First-principles data

[PET-OMat-S (machine-learned potential)] Ga2AsBi in I-42d: enthalpy of formation = -0.1 eV atom⁻¹